Calculated properties

| compound | symmetry | theory | result |
|---|---|---|---|
| CrSn₂Se₄ | #55 | DFT-r2SCAN | bulk resistivity times mean free path along the axis where the product is largest 77.8 ×10⁻¹⁶ Ω m²; spin polarization P of the electric current -6 % |
| Y₄CPSe₂ | #10 | DFT-r2SCAN | bulk resistivity times mean free path along the axis where the product is largest 31.2 ×10⁻¹⁶ Ω m² |
| Sr2Ir3AuSn4 | P-4m2 | DFT-r2SCAN | bulk resistivity times mean free path along the axis where the product is largest 42.1 ×10⁻¹⁶ Ω m² |
| MnFeCuGe₂ | #51 | DFT-r2SCAN | bulk resistivity times mean free path along the axis where the product is largest 22.3 ×10⁻¹⁶ Ω m²; spin polarization P of the electric current 63 % |
| InGaBi | #107 | r2SCAN+rVV10 | bulk resistivity times mean free path along the axis where the product is largest 10.4 ×10⁻¹⁶ Ω m² |
| SrAl₃ | #194 | DFT-r2SCAN | bulk resistivity times mean free path along the axis where the product is largest 21.9 ×10⁻¹⁶ Ω m² |
| Mg₂Co₂Sn | #127 | DFT-r2SCAN | bulk resistivity times mean free path along the axis where the product is largest 54.6 ×10⁻¹⁶ Ω m² |
| PuPdGa | #194 | DFT-r2SCAN | bulk resistivity times mean free path along the axis where the product is largest 39.8 ×10⁻¹⁶ Ω m² |
| Cu₂GaTe₂S | #9 | DFT-r2SCAN | bulk resistivity times mean free path along the axis where the product is largest 39.5 ×10⁻¹⁶ Ω m² |
| ordered Ti₅Ge₁.₅Si₁.₅ | #189 | DFT-r2SCAN | bulk resistivity times mean free path along the axis where the product is largest 28.0 ×10⁻¹⁶ Ω m² |
| Mg₃PdPt₂ | #123 | DFT-r2SCAN | bulk resistivity times mean free path along the axis where the product is largest 14.1 ×10⁻¹⁶ Ω m² |
| Ca₃Ni₂Si₃ | #63 | DFT-r2SCAN | bulk resistivity times mean free path along the axis where the product is largest 33.4 ×10⁻¹⁶ Ω m² |